CF2 on fluorinated rutile GeO2(110) (5.6 terminal F and 5.6 bridging F per nm²), molecular adsorbate, areal density 0.93 nm⁻² | r²SCAN+rVV10 (remark: at best metastable, as a reacted form is lower in r2SCAN+rVV10) | shortest nonbonded distance from C of the adsorbed species to F of the substrate surface 2.75 angstrom | largest change in C-F bond length on adsorption -0.009 angstrom